crystal  symmetry  system  functional  remark  result
AlIr  Pm$\bar{3}$m, #221  free-standing [110] nanowire (d = 1.84 nm), wire stoichiometry Al$_{42}$Ir$_{42}$, 84 atoms in the 1D unit cell, temperature 300 K, axial current flow  RPBE on rescaled r²SCAN geometries  not checked against measurements; the k-mesh may miscount a channel  ballistic electrical conductance for a chemical potential shift of -0.2 eV 11.7 G₀; ballistic electrical conductance for a chemical potential shift of -0.1 eV 12.4 G₀; ballistic electrical conductance for a chemical potential shift of +0.1 eV 12.3 G₀; ballistic electrical conductance for a chemical potential shift of +0.2 eV 13.8 G₀
OH-terminated amorphous Ta$_{2}$O$_{5}$ (4.7 OH nm⁻²)  -  reaction O-H* + HfCpCl3 → O-Hf(C5H5)Cl2* + HCl (HfCpCl3 = trichloro(cyclopentadienyl)hafnium), 1.27 nm² slab cell, gas phase at 10 Pa  transition-state theory on rev-vdW-DF2//r²SCAN+rVV10  this method missed its lab check on sticking probabilities; includes a surface proton's move; one patch of a glass that a learned potential made; other bonds change too; the slab has a lower form; with estimated vibrations  log10 of the net rate per site in s⁻¹ at 150 °C, ignoring competing reactions 3.2; log10 of the net rate per site in s⁻¹ at 250 °C, ignoring competing reactions 4.0; log10 of the net rate per site in s⁻¹ at 350 °C, ignoring competing reactions 4.0; log10 of the net rate per site in s⁻¹ at 450 °C, ignoring competing reactions 3.8
hydroxylated monoclinic HfO$_{2}$($\bar{1}$11) surface (2.3 terminal OH/nm², 2.3 bridging OH/nm²)  -  surface Hf atom (bonded to 6 O, and to O of the adsorbate; 2.0 Å below the adsorbate-free surface's top heavy atom) beside intact adsorbed acetone, adsorption density 0.76 nm⁻²  r²SCAN+rVV10  a bond of the surface opens  length of the shortest hafnium–oxygen bond 2.07 angstrom; Hf-O bond length (max) 2.30 angstrom; interatomic distance of the Hf-O bond (substrate to adsorbate) 2.04 angstrom
gaseous Al(hfac)Cl2  -  10 Pa in 100 Pa of N2, hfac: hexafluoroacetylacetonate  unimolecular rate theory on ωB97M(2)//PBE0-D3(BJ)  the same calculation in ωB97M-V missed its lab check on main-group rates; faster routes may be missing  log k upper limit (base 10, k in s⁻¹) for total one-step unimolecular decomposition at 100 °C -35.5; log k upper limit (base 10, k in s⁻¹) for total one-step unimolecular decomposition at 200 °C -23.6; log k upper limit (base 10, k in s⁻¹) for total one-step unimolecular decomposition at 300 °C -15.9; log k upper limit (base 10, k in s⁻¹) for total one-step unimolecular decomposition at 400 °C -10.5; lower bound on decomposition temperature T$_{dec}$, defined by a total one-step unimolecular rate of 0.01 s⁻¹ 655 °C
amorphous Ga2O3  -  Ga atom (bonded to 4 O at 1.83 to 1.93 Å), defect-free, quenched sample 1  r²SCAN  such values missed their lab check; a learned potential made the glass  ⁷¹Ga NMR quadrupolar coupling parameter C_Q -12.3 MHz; electric field gradient asymmetry parameter 0.07
amorphous In-Ga-Zn oxide (In:Ga:Zn = 1:3:2)  -  H atom (neighbours Zn at 1.67 Å (which has 3 O), In at 1.81 Å (5 O); nearest O at 2.48 and 2.57 Å) at interstitial H (charge -1; as H on metal; nearest metals Zn at 1.7 Å, In at 1.8 Å, Ga at 2.8 Å, In at 3.2 Å and Zn at 3.2 Å)  r²SCAN  such values missed their lab check, which had only other elements; a learned potential made the glass; the structure isn't a minimum in HSE06; usually not the lowest form at this charge  ²H quadrupole coupling constant C_Q 0.064 MHz; electric field gradient asymmetry parameter 0.47
Si3Ge (P-4m2) with Sb on 4.17% of the Si sites (1.5×10²¹ cm⁻³)  -  ordered alloy, periodic array of neutral dopants, site beside 2 Si and 2 Ge, at the undoped r2SCAN lattice, site symmetry mm2, no spin-orbit coupling  LAK on r²SCAN geometries  the same calculation in HSE06 missed its lab check; another form is close in energy, and other methods may prefer it; the sampled k-points may miss some valleys  Fermi level position above the VBM 1.380 eV; m*$_{opt}$ (electrons) 0.478 m_e; intraband plasma frequency 2.08 eV
the reaction NH* → H* + N* on Al/Ni-terminated NiAl(110)  -  -  optB88-vdW//rev-vdW-DF2  not checked against measurements  energy change of the surface reaction, each species adsorbed on its own 0.49 eV
B at the Σ19 (116)[1$\bar{1}$0] STGB in bcc Mo  -  replacing Mo at the most compressed boundary site, coverage of one solute atom per 0.61 nm²  r²SCAN  this method missed its lab check  solute segregation energy, referenced to an interstitial site in bulk Mo (negative values favour segregation) -2.81 eV
a 5-atom Ti cluster on bare θ-TaN(0001), ending in Ta  -  lowest form found, unreacted with the surface  r²SCAN+rVV10  this method missed its lab check; the program warned about an electronic state; the slab's magnetism may be an artefact; a cluster changed between flat and heaped in this method  energy released per atom when isolated adatoms aggregate into the cluster (positive if exothermic) -0.13 eV; binding energy of one atom to the rest of the adsorbed cluster, relative to an isolated adatom (positive if bound) -0.11 eV; formation energy per atom relative to the bulk metal -0.22 eV; average energy per atom needed to remove all atoms of the cluster from the surface to vacuum as free atoms 5.10 eV; ΔE of fission into supported clusters of size 3 and 2 0.16 eV
gas-phase reaction PtHMe(cod) → Pt(cod) + CH4  -  cod: 1,5-cyclooctadiene  r²SCAN-D4//PBE0-D3(BJ)  not checked against measurements; the saddle lies below the separated products  ΔH‡_298K for a single step 119.3 kJ mol⁻¹
am-InGaZnO$_{4}$  -  In atom (neighbours O at 2.04, 2.12, 2.12, 2.14 and 2.29 Å; nearest metal Zn at 2.97 Å; 4.86 Å from the defect) at an O vacancy (charge +1; the missing O was bonded to 3 In and 1 Ga; nearest metals In at 2.1 Å, In at 2.3 Å, Ga at 2.3 Å, In at 2.5 Å and Ga at 3.4 Å)  LAK on r²SCAN geometries  a learned potential made the glass; it may ionize in a larger cell; this form is never the stable one in HSE06  atomic s spin population ρ$_{s}$ in the PAW sphere 0.006 electrons; p spin population ρ$_{p}$ inside the atom's PAW sphere 0.001 electrons; d component of the site-projected spin magnetisation (PAW sphere) 0.000 electrons
amorphous Si3N4 with 4.3 NH2 and 4.3 NH per nm²  -  Cl atom (bonded to 3 F, and to N of the surface) of intact adsorbed ClF3, coverage 0.86 per nm²  r²SCAN on r²SCAN+rVV10 geometries  one small patch, and a learned potential made the glass; the surface is metastable, as it has a lower form; at best metastable, as a reacted form is lower  atoms-in-molecules (AIM) charge on Cl in the ground state 1.06 e
gaseous SnMe3(acac)  -  name: (acetylacetonato)trimethyltin  binary-encounter-Bethe (BEB) theory on Hartree-Fock orbitals with an ωB97M-V threshold  not checked against measurements  total ionisation cross section σ$_{ion}$ for 10 eV electrons 0.319 Å²; total ionisation cross section σ$_{ion}$ for 12 eV electrons 1.16 Å²; total ionisation cross section σ$_{ion}$ for 15 eV electrons 3.00 Å²; total ionisation cross section σ$_{ion}$ for 20 eV electrons 8.62 Å²; total ionisation cross section σ$_{ion}$ for 30 eV electrons 17.1 Å²; total ionisation cross section σ$_{ion}$ for 50 eV electrons 24.5 Å²
ZrF$_{4}$ (β polymorph), ($\bar{1}$11) surface  -  reaction Zr* + 4 F* + 3 Hhfac(g) → Zr vacancy + ZrF(hfac)3(g) + 3 HF(g) at a top Zr atom (originally bonded to 6 F), in-plane supercell area: 1.80 nm2  HSE06-D3(BJ)//r²SCAN+rVV10  r2SCAN+rVV10 missed its lab check on which materials etch  overall reaction energy per removed atom 2.04 eV
bare Cu(111)  -  reaction [C4H9O3P]H* + Hf(OtBu)4 → [C4H9O3P]Hf(OtBu)3* + tBuOH (Hf(OtBu)4 = tetrakis(tert-butoxo)hafnium) at a full inhibitor layer of butylphosphonic acid (bound by BuPO3H2 → PC4H10O3* + ½ H2; 5.4 per nm²), less one molecule per cell,, 1.48 nm² cell  rev-vdW-DF2//r²SCAN+rVV10  not checked against measurements; a chelated product may be lower; a product has no bond to the surface, and might desorb; the reference layer relaxed to a lower form  reaction energy from the separated reactants to the adsorbed products 1.08 eV
Ti-doped polar orthorhombic Hf$_{0.5}$Zr$_{0.5}$O$_{2}$ (Pca2₁) with Ti on 6.25% of cation sites  -  ε = -3% (biaxial), (001) film, Hf$_{15}$Zr$_{15}$Ti$_{2}$O$_{64}$ SQS supercell, uniform P reversal along the tetragonal-mediated path  r²SCAN  the same calculation in r2SCAN+rVV10 missed its lab check; real films switch at far lower fields  forward-switching intrinsic E$_{c}$, from the steepest gradient of the energy–polarization path 16.4 MV/cm; intrinsic E$_{c}$ from the steepest slope of the path (backward) 16.3 MV/cm
H atom loss from gaseous HNCO to form NCO  -  parent molecule: isocyanic acid  PBE0-D3(BJ)//ωB97X-D3(BJ)  not checked against measurements  BDE(0 K) 4.65 eV
C2H4 adsorbed on hydroxylated α-Al2O3(0001), with 15.3 bridging OH per nm²  -  coverage 0.73 per nm², intact  r²SCAN+rVV10  -  min. nonbonded d(H···O), H in adsorbate, O in surface 2.33 angstrom; maximum change in C–H bond length upon adsorption 0.004 angstrom; largest Δr(C–C) upon adsorption 0.003 angstrom
deprotonation of [TiCl$_{3}$(OH)(H$_{2}$O)$_{2}$] to [TiOCl$_{3}$(H$_{2}$O)$_{2}$]⁻ and H⁺ in aqueous solution  -  -  r²SCAN-D4/SMD//B3LYP-D4 with 12 explicit outer waters  the same calculation in ωB97M-V/SMD missed its lab check; the method's mean absolute error on like measurements is 2.6 log units  −log K$_{a}$ at 25 °C 1.4
gas-phase dissociative ionization e⁻ + Mo(NtBu)2H → Mo(NtBu)H + NtBu⁺ (rearranged) + 2 e⁻  -  -  r²SCAN-D4//ωB97X-D3(BJ)  not checked against measurements; the double hybrid and the other functionals disagree  thermodynamic threshold energy at 0 K 10.67 eV
a-InGaZnO (In:Ga:Zn = 5:1:6)  -  O atom (bonded to 1 In and 3 Zn; 3.14 Å from the defect) at interstitial H (charge -1; as H on metal; nearest metals In at 1.8 Å, Zn at 2.2 Å, Zn at 2.5 Å, Zn at 3.2 Å and In at 3.3 Å)  HSE06 on r²SCAN geometries  such values missed their lab check; a learned potential made the glass; usually not the lowest form at this charge  ¹⁷O quadrupole coupling C_Q (eQV_zz/h) 3.60 MHz
the reaction Al(acac)I* → AlI* + acac* on Al/Co-terminated CoAl(110)  -  acac: acetylacetonate  harmonic transition-state theory on rev-vdW-DF2  this method missed its lab check on barriers; a pose with a barely broken bond is lower; the saddle has no imaginary mode on a rigid slab; DFT didn't follow the whole path  log₁₀ of the forward rate constant k$_{f}$ (s⁻¹) at 200 °C 1.9; log₁₀ of the forward rate constant k$_{f}$ (s⁻¹) at 300 °C 3.5; log₁₀ of the forward rate constant k$_{f}$ (s⁻¹) at 400 °C 4.6
reaction Co(Me-amd)2(g) + 2 SiH3N(CH3)2(g) → CoSi2(s) + 2 CH3NC(CH3)NCH2(g) + 2 CH3NCH2(g) + 5 H2(g)  -  Me-amd: N,N'-dimethylacetamidinate  ωB97M-V with measured sublimation enthalpies and rev-vdW-DF2's formation energy of the solid  this method missed its lab check  ΔH$_{rxn}$(298 K) 2.64 eV
Al-substituted rutile TiO$_{2}$ with interstitial hydrogen (8-f.u. supercell, 1 Al_Ti, 1 H_i)  -  lowest-energy config. found, (001) film, ε$_{biaxial}$ = 0%, SG P1  GGA-PBEsol  not checked against measurements  lowest optical phonon frequency at q = 0 (25-atom cell, no non-analytic correction) 68 cm^-1; maximum optical phonon frequency at Γ (25-atom cell, LO–TO splitting neglected) 3246 cm^-1
amorphous SiO$_{2}$ with a surface OH density of 4.1 nm⁻²  -  C atom (in a molecule with no bond to the surface; bonded to 3 H and Ga; C-Ga 1.96 Å) of intact adsorbed GaMe3, adsorption density 0.69 nm⁻²  PBEsol ΔSCF on r²SCAN+rVV10 geometries  not checked against measurements; one small patch, and a learned potential made the glass; the surface is metastable, as it has a lower form  C 1s core-electron binding energy shift (ΔCEBE) from C attached to 3 H and one Ga in gaseous Me3Ga -0.84 eV
Co  Fm$\bar{3}$m, #225  interstitial N (N$_{i}$) diffusion, ferromagnetically ordered  PBEsol on rescaled RPBE geometries  the same calculation in RPBE missed its lab check on diffusivities  classical energy barrier to three-dimensional migration (no ZPE) 1.69 eV; migration energy E$_{m}$ for three-dimensional diffusion including RPBE ZPE 1.68 eV
a-InGaZnO (In:Ga:Zn = 4:1:1)  -  In atom (neighbours O at 2.03, 2.19, 2.24, 2.31 and 2.39 Å; nearest metal Ga at 3.26 Å; 1.79 Å from the defect) at an O vacancy holding one H (charge 0; as H on metal; the missing O was bonded to 3 In and 1 Ga; nearest metals In at 1.8 Å, In at 1.9 Å, In at 2.5 Å, In at 3.3 Å and In at 3.4 Å)  HSE06 on r²SCAN geometries  a learned potential made the glass; it may ionize in a larger cell; this form is never the stable one in HSE06  atomic s spin population ρ$_{s}$ in the PAW sphere 0.061 electrons; p spin population ρ$_{p}$ inside the atom's PAW sphere 0.041 electrons; d component of the site-projected spin magnetisation (PAW sphere) 0.008 electrons
polar orthorhombic (Pca21) Hf0.5Zr0.5O2 with La on 12.5% of the cation sites, Ce on 6.25% of the cation sites and compensating vacancies on 3.12% of the O sites  -  stress-free, one quasi-random Hf13Zr13La4Ce2O62 cell  r²SCAN+rVV10  the polar phase is strongly distorted  ECN of La 7.1; average first-shell bond length of La 2.425 angstrom; ECN of Hf 6.6; average first-shell bond length of Hf 2.136 angstrom; ECN of Zr 6.4; average first-shell bond length of Zr 2.139 angstrom
the gas-phase dissociative ionization e⁻ + C6H6 → Ph + H⁺ + 2 e⁻  -  parent molecule: benzene  CCSD(T)//ωB97X-D3(BJ)  -  thermodynamic threshold energy at 0 K 18.40 eV
O vacancy near the interfaces of Hf$_{0.5}$Zr$_{0.5}$O$_{2}$ over SiO$_{2}$ on Si(001)  -  3.7 Å into the amorphous Hf0.5Zr0.5O2 from interface 3, the second interface of SiO2 with Hf0.5Zr0.5O2, at a site bonded to 2 Hf + 1 Zr, Fermi level at the VBM of Si, against O2 molecules  HSE  one site in one model; not checked against measurements  ΔE$_{f}$, charge state 0 6.21 eV
gaseous SiHEt3⁺  -  doublet, cation of: triethylsilane  ωB97X-D3(BJ)  -  θ$_{max}$(C–Si–H) 115 °